Crystal  Symmetry  System  Functional  Remark  Result
(11-20) intermetallic Ag<sub>2</sub>PdSn surface  #187  6.0-Å-thick slab  r2SCAN  doubtful  density of states within about 0.2 eV of the Fermi level 0.451 states/eV per atom
LaPtAuGa2  P4/nmm  (110) surface, 4.4 Å film  WC  -  density of states within about 0.2 eV of the Fermi level 0.512 states/eV per atom
(110) intermetallic WCu<sub>4</sub>Al<sub>3</sub> surface  #123  5.8-Å-thick slab  r2SCAN  -  density of states within about 0.2 eV of the Fermi level 0.340 states/eV per atom
intermetallic SrAl  -  film with its surfaces parallel to the (11-20) planes, t ≈ 9 Å, outermost Al atoms replaced with In  PBEsol  -  density of states within about 0.2 eV of the Fermi level 1.088 states/eV per atom
Hf5TaFe4  P4/mmm  -  BEEF-vdW  -  density of states within about 0.2 eV of the Fermi level 0.556 states/eV per atom
(110) orthorhombic B<sub>2</sub>Ru surface  -  7.3-Å-thick slab  BLYP  -  density of states within about 0.2 eV of the Fermi level 0.366 states/eV per atom
Ti4NiAl7  Immm  (001) surface, 12.0 Å film  HSEsol  -  density of states within about 0.2 eV of the Fermi level 0.427 states/eV per atom
Y4SiAs2Se  I-4m2  (100) surface, 8.6 Å film  PBEsol  -  density of states within about 0.2 eV of the Fermi level 0.172 states/eV per atom
(110) intermetallic HfZrMoZn surface  #216  7.0-Å-thick slab  r2SCAN+SOC  -  density of states within about 0.2 eV of the Fermi level 1.036 states/eV per atom
palladium zinc boride Pd<sub>6</sub>Zn<sub>2</sub>B  #225  -  r2SCAN+D3(BJ)-ATM  -  density of states within about 0.2 eV of the Fermi level 0.381 states/eV per atom
intermetallic La<sub>6</sub>AgGa  #139  -  PBEsol  -  density of states within about 0.2 eV of the Fermi level 1.180 states/eV per atom; shear modulus (Hill average) 18.87 GPa; Young's modulus (Hill average) 48.30 GPa; elastic constant C11 61.91 GPa; elastic constant C12 24.10 GPa; elastic constant C13 31.14 GPa
(110) intermetallic PtNiAl<sub>2</sub> surface  #225  4.2-Å-thick slab  r2SCAN  -  density of states within about 0.2 eV of the Fermi level 0.650 states/eV per atom
(001) intermetallic ZrCoGa<sub>2</sub> surface  #63  9.5-Å-thick slab  PBEsol  -  density of states within about 0.2 eV of the Fermi level 0.530 states/eV per atom
(100) intermetallic Ag<sub>4</sub>Al<sub>5</sub> surface  #139  12.8-Å-thick slab  r2SCAN  -  density of states within about 0.2 eV of the Fermi level 0.312 states/eV per atom
intermetallic Pt<sub>2</sub>Pd<sub>3</sub>Zn<sub>2</sub>  #12  -  mBEEF  -  density of states within about 0.2 eV of the Fermi level 0.621 states/eV per atom
CoAuAgSn2  P3m1  (11-20) surface, 4.3 Å film  HSE03  -  density of states within about 0.2 eV of the Fermi level 0.267 states/eV per atom; largest spin moment on one atom 1.979 μB
Ta5Nb2Ni6  R-3m  (10-11) surface, 12.5 Å film  HISS  -  density of states within about 0.2 eV of the Fermi level 0.655 states/eV per atom
TiIr2RhAl4  R-3m  (11-20) surface, 10.7 Å film  BEEF-vdW  not the ground state  density of states within about 0.2 eV of the Fermi level 0.573 states/eV per atom; spin polarisation near the Fermi level 15.99 %; largest spin moment on one atom 0.895 μB
VCoSi  P63mc  (11-20) surface, 7.7 Å film  r2SCAN-L  -  density of states within about 0.2 eV of the Fermi level 1.031 states/eV per atom
CoPt2Cu  R3m  -  r2SCAN+rVV10  -  density of states within about 0.2 eV of the Fermi level 0.639 states/eV per atom; mean Fermi velocity 5.025 10⁵ m/s; spin polarisation near the Fermi level -39.48 %; largest spin moment on one atom 2.143 μB
magnesium palladium phosphide MgPd<sub>3</sub>P  #11  -  r2SCAN  -  density of states within about 0.2 eV of the Fermi level 0.397 states/eV per atom
Co3PtPd2  C2/m  (100) surface, 10.9 Å film  r2SCAN  -  density of states within about 0.2 eV of the Fermi level 0.890 states/eV per atom; spin polarisation near the Fermi level -69.02 %; largest spin moment on one atom 2.189 μB
(110) intermetallic FeIr<sub>2</sub>Rh surface  #25  8.7-Å-thick slab  rev-vdW-DF2  not the ground state  density of states within about 0.2 eV of the Fermi level 1.314 states/eV per atom; spin polarisation near the Fermi level -8.83 %; largest spin moment on one atom 2.762 μB
RuAgO4  P-1  (010) surface, 9.6 Å film  PBEsol  -  density of states within about 0.2 eV of the Fermi level 0.388 states/eV per atom
VO  -  (11-20) film, about 9 Å thick  LDA  -  density of states within about 0.2 eV of the Fermi level 0.779 states/eV per atom; spin polarisation near the Fermi level 16.67 %; largest spin moment on one atom 0.795 μB
Ta3WMo2  Cmmm  -  r2SCAN  -  density of states within about 0.2 eV of the Fermi level 0.719 states/eV per atom
hafnium iron phosphide HfFeP  #62  (100) slab, 9.3-Å-thick slab  PBEsol  -  density of states within about 0.2 eV of the Fermi level 0.689 states/eV per atom
intermetallic Sc<sub>3</sub>IrGa<sub>2</sub>Al<sub>3</sub>  -  film with its surfaces parallel to the (10-10) planes, ~12 Å thick, indexed on the ordered crystal's axes, outermost Ga replaced by Sn  LDA  doubtful: the average over energy may be far from the value at the Fermi level itself, and can even change the other way  density of states within about 0.2 eV of the Fermi level 0.691 states/eV per atom
TaMo2C  -  (11-20) film, about 8 Å thick (on the ordered crystal's own axes), with W for the outermost Mo  HSE06  -  density of states within about 0.2 eV of the Fermi level 0.530 states/eV per atom
In4GeS3  Pmmn  (001) surface, 8.5 Å film  r2SCAN  -  density of states within about 0.2 eV of the Fermi level 0.166 states/eV per atom
(110) ordered Ta<sub>2</sub>W<sub>2.5</sub>Mo<sub>0.5</sub> surface  #123  4.5-Å-thick slab  HSE06  -  density of states within about 0.2 eV of the Fermi level 0.992 states/eV per atom
Nb2VC2  C2/m  (001) surface, 22.1 Å film  r2SCAN  -  density of states within about 0.2 eV of the Fermi level 0.498 states/eV per atom